First-principles data

PBEsol+SOC gives Nb substituting for Ni in Ni (space group Fm-3m) (1 in 27) a density of states within about 0.4 eV of the Fermi energy of 1.483 states/eV per atom, a maximum local spin moment of 0.593 μB and a maximum on-site orbital magnetic moment (absolute value) of 0.046 μB. SG4 gives monoclinic PtPd5Hf10 (space group Cm, #8) (far pair) a density of states within about 0.4 eV of the Fermi energy of 0.767 states/eV per atom. optB88-vdW gives neutral Vac_Rh in tetragonal RhSrGeSi2 (space group I4mm, #107) (25-atom cell) a density of states within about 0.4 eV of the Fermi energy of 0.371 states/eV per atom. vdW-DF gives Pb substituting for Si in TiSi2 (space group P3212) (1 in 18) a density of states within about 0.4 eV of the Fermi energy of 0.442 states/eV per atom. r²SCAN+D3(BJ)-ATM+SOC gives trigonal W4Ta2CN5 (space group P3m1, #156) a density of states within about 0.4 eV of the Fermi energy of 0.327 states/eV per atom. r²SCAN predicts that MgScAu2Si2 (space group P-6m2) has a density of states within about 0.4 eV of the Fermi energy of 0.296 states/eV per atom. r²SCAN predicts that Ag_Cu in rhombohedral CuPdBaSi (space group R3m, #160) (12.5% Ag) has a density of states within about 0.4 eV of the Fermi energy of 0.448 states/eV per atom. OFR2 predicts that neutral Vac_Pt in monoclinic Ga2PtRh3 (space group P2/m, #10) (24-atom cell) has a density of states within about 0.4 eV of the Fermi energy of 0.761 states/eV per atom. GGA-PBEsol predicts that a neutral Mn-on-La antisite in La2MnIr3Si4 (space group P-4m2) (30-atom cell) has a density of states within about 0.4 eV of the Fermi energy of 0.664 states/eV per atom, a DOS spin polarization near E_F of -18.30 %, a cell spin magnetic moment of 9.67 μB and a maximum local spin moment of 3.737 μB. r²SCAN predicts that orthorhombic NiV (space group Cmmm, #65) has a density of states within about 0.4 eV of the Fermi energy of 1.195 states/eV per atom. TM gives neutral Co_Mg in cubic CoRuTaMg (space group F-43m, #216) (32-atom cell) a density of states within about 0.4 eV of the Fermi energy of 0.313 states/eV per atom, a DOS spin polarization near E_F of 9.73 %, a cell spin magnetic moment of 3.241 μB and a maximum local spin moment of 1.923 μB. HSE06 gives monoclinic MnSnAgTe3 (space group P21/m, #11) a density of states within about 0.4 eV of the Fermi energy of 0.285 states/eV per atom, a DOS spin polarization near E_F of 64.94 % and a maximum local spin moment of 4.351 μB. HSE06 predicts that W_Ti (site 3 of 4) in monoclinic Nb3Ti5CN7 (space group Cm, #8) (1 in 10) has a density of states within about 0.4 eV of the Fermi energy of 0.281 states/eV per atom. WC gives Zn substituting for Ni in RhPdNiAl (space group F-43m) (1 in 8) a density of states within about 0.4 eV of the Fermi energy of 1.046 states/eV per atom, a DOS spin polarization near E_F of -45.14 % and a maximum local spin moment of 0.606 μB. r²SCAN gives Sb_Co in cubic FeCo2Si (space group Fm-3m, #225) (1 in 16) a density of states within about 0.4 eV of the Fermi energy of 0.535 states/eV per atom, a DOS spin polarization near E_F of -48.25 % and a maximum local spin moment of 3.158 μB. GGA-PBEsol predicts that a neutral Ta vacancy in Ti3TaRu4 (space group P4/mmm) (32-atom cell) has a density of states within about 0.4 eV of the Fermi energy of 0.303 states/eV per atom. TM gives a neutral W vacancy (next to 1 S and 5 Se) in Ta2W2S3Se5 (space group Pm) (24-atom cell) a density of states within about 0.4 eV of the Fermi energy of 0.486 states/eV per atom. r²SCAN+SOC predicts that tetragonal Al2CuMo5 (space group P-4m2, #115) has a density of states within about 0.4 eV of the Fermi energy of 0.578 states/eV per atom. r²SCAN gives neutral Sr_La (site 3 of 3) in tetragonal Au4La3Sr (space group P4/mmm, #123) (32-atom cell) a density of states within about 0.4 eV of the Fermi energy of 0.723 states/eV per atom. r²SCAN gives Mg substituting for In (site 1 of 2) in Au13In3 (space group P-6m2) (1 in 6) (remark: doubtful) a density of states within about 0.4 eV of the Fermi energy of 0.274 states/eV per atom. optPBE-vdW predicts that neutral Vac_Cu in tetragonal SnCuNb2 (space group P4/mmm, #123) (32-atom cell) has a density of states within about 0.4 eV of the Fermi energy of 0.563 states/eV per atom. r²SCAN predicts that Pb_In in tetragonal SnIn2Zr5 (space group I4/mcm, #140) (1 in 8) has a density of states within about 0.4 eV of the Fermi energy of 1.035 states/eV per atom. AM05 gives Al substituting for Zn in CaMgYZn (space group F-43m) (1 in 8) a density of states within about 0.4 eV of the Fermi energy of 0.738 states/eV per atom. r²SCAN+rVV10 predicts that trigonal Cu7Ni2 (space group P-31m, #162) has a density of states within about 0.4 eV of the Fermi energy of 0.536 states/eV per atom. GGA-PBEsol gives HfWC (space group P31m) a density of states within about 0.4 eV of the Fermi energy of 0.478 states/eV per atom, a Hill-averaged shear modulus G_H of 140.2 GPa, a Young's modulus (Voigt–Reuss–Hill average) of 357.0 GPa, an elastic stiffness c11 of 441.2 GPa, an elastic stiffness c12 of 161.2 GPa and an elastic stiffness c13 of 173.7 GPa. GGA-PBEsol predicts that neutral Vac_Sc in monoclinic Zn3ScMg (space group P21/m, #11) (40-atom cell) has a density of states within about 0.4 eV of the Fermi energy of 0.513 states/eV per atom. GGA-PBEsol gives Ta_V in A15 PtV3 (1 in 24) a density of states within about 0.4 eV of the Fermi energy of 1.221 states/eV per atom. GGA-PBEsol gives a neutral Ir vacancy in Ti2Ir6B (space group Fm-3m) (36-atom cell) a density of states within about 0.4 eV of the Fermi energy of 0.379 states/eV per atom. r²SCAN+SOC predicts that Nb3VN4 (space group P3m1) has a density of states within about 0.4 eV of the Fermi energy of 0.450 states/eV per atom. HSEsol gives tetragonal CuSr2Ba2 (space group P4/mmm, #123) a density of states within about 0.4 eV of the Fermi energy of 0.899 states/eV per atom. SOGGA predicts that orthorhombic CoHf3 (space group Cmcm, #63) has a density of states within about 0.4 eV of the Fermi energy of 1.192 states/eV per atom. rev-vdW-DF2 predicts that a neutral Sb vacancy in Sc6IrSb2 (space group P31m) (27-atom cell) has a density of states within about 0.4 eV of the Fermi energy of 1.161 states/eV per atom.